Computed values

According to GLLB-SC, GeO (P4/nmm) has a direction-averaged hole mass m_h (harmonic mean) of 1.839 mₑ.